Simulation summary

HSE06 run on 4H-carborundum, O_C-S_C, 4H polytype, charge +1, spin 1/2, on the hexagonal site of C and the hexagonal site of C, about C1 symmetry, nucleus: Si with 1 O at 1.77 Å and 3 C at 1.84 to 1.88 Å, 3.22 Å from the atom with the most spin (remark: probably depends on the cell's size; sensitive to the k-mesh) finished: N↑ − N↓ in the atom's Voronoi cell = 0.013 electrons, integrated s spin density inside the atomic PAW sphere = 0.006 electrons, local p-channel spin population (PAW-sphere projection) = 0.004 electrons
DD-PBE0 on HSE06 geometries run on monoclinic hafnium dioxide, Nb_Hf-Zr_Hf, charge -1, spin 1, about C1 symmetry, nucleus: Hf with 7 O at 2.04 to 2.26 Å, 3.41 Å from the atom with the most spin finished: N↑ − N↓ in the atom's Voronoi cell = 0.009 electrons